Crystal, Symmetry, Method, Remark, Result
Sc2InGaN4, P2/m, DD-r2SCANH, -, calculated smallest valence-to-conduction band gap at the same k-point 3.028 eV
Li2ZnSiTe4, "I-42m, No. 121", LAK, doubtful: it includes the strain energy of another functional's geometry, E_f -0.59 eV/atom